AlC4N14NaOSi6 in P1, #1 by PBE0 → calculated least direct gap 6.20 eV, density 2.18 g/cm³, energy above competing phases 68 meV/atom
LaN in F-43m by HSE06 → calculated least direct gap 3.21 eV, calculated band gap with spin-orbit coupling 2.08 eV, density 5.81 g/cm³, energy above competing phases 77 meV/atom; vs expt.: LaN (Fm-3m): density = 6.73 g/cm³